Computed values

Formula; Case; Method; Remark; Result
clean TiN(100); Cl atom (bonded to Ti of the surface) of the adsorbed product of the step HfCl4 → HfCl3* + Cl*, adsorbed at an areal density of 0.86/nm²; PBEsol ΔSCF on r2SCAN+rVV10 geometries; "its lab check passed, but had no case like this; the program warned about the relaxation's electronic state; the product may have lower forms"; core-level Cl 2p3/2 binding energy (from the Fermi level, calibrated to one measured line) 198.03 eV
the gas-phase dissociative ionization e⁻ + SiCl(NH3) → Si(NH3) + Cl⁺ + 2 e⁻; -; r2SCAN-D4//ωB97X-D3(BJ); not checked against measurements; thermochemical threshold energy at 0 K 17.34 eV
C2H3O3⁻ dissolved in water; "singlet, protonated at alcohol O; ligand, in any protonation state: glycolate"; ωB97M-V/SMD//B3LYP-D4 with no outer waters; -; "intrinsic atomic orbital charge on the most negative donor atom -0.77 e; intrinsic atomic orbital charge on the most positive H 0.384 e"
Co(EtCp) adsorbed on Si-terminated CoSi2(111); -; rev-vdW-DF2; -; "shortest bond from adsorbate Co to surface Si 2.47 Å; shortest bond from adsorbate Co to surface Co 2.74 Å; longest C-C bond length within the adsorbate 1.53 Å; longest Co-C bond length within the adsorbate 2.14 Å"
first transition state for hydrolysis of the Si-N bond of the SiCN cluster model Si(NH2)3-N(CH3)2 in aqueous solution; "3 further explicit waters, in pure water, associative path; at this point: Si-O forms"; B3LYP-D4/C-PCM; -; "Si-N distance (bond to the leaving group) 1.899 Å; magnitude of the imaginary frequency 102 cm-1; Si-O distance (forming bond) 2.609 Å; angle between the forming bond and the bond to the leaving group 73 degrees"
[WO2(OH)2(H2O)2](aq) + C6H5NO2 ⇌ [WO2(C6H4NO2)(OH)(H2O)](aq) + 2 H2O; ligand, in any protonation state: picolinate; PBE0-D3(BJ)/SMD//B3LYP-D4 with 12 explicit outer waters; not checked against measurements, and ωB97M-V/SMD's mean absolute error on binding constants is 1.8 log units; log10 of the equilibrium constant at 25 °C 2.3
3C-SiC; S on the C site, lowest-energy configuration for each charge state; HSE06 hybrid DFT; not checked against measurements; "relaxation volume (charge +2, Fermi level at the valence band top) 9.4 Å³; relaxation volume (charge +2, Fermi level at the conduction band bottom) 8.6 Å³; slope of the formation energy with tensile biaxial strain in the (001) plane (charge +2, Fermi level at the valence band top) -181 meV/%; slope of the formation energy with tensile strain under uniaxial stress along [110] (charge +2, Fermi level at the valence band top) -96 meV/%"
crystalline InGaZnO4 (R3m) containing 7.7×10²⁰ cm⁻³ of substitutional Ge on 6.25% of the In positions; crystalline, Ga and Zn in distinct layers, ordered neutral dopants, lattice constants fixed at pristine r2SCAN values, SOC neglected; r2SCAN meta-GGA; not checked against measurements; "shift of the valence band edge on doping (aligned at the host's cores) 0.005 eV; spectral weight kept by the valence band edge 99 %; share of the valence band edge on Ge 0.0 %; shift of the conduction band edge on doping (aligned at the host's cores) -0.100 eV; spectral weight kept by the conduction band edge 98 %; share of the conduction band edge on Ge 2.3 %"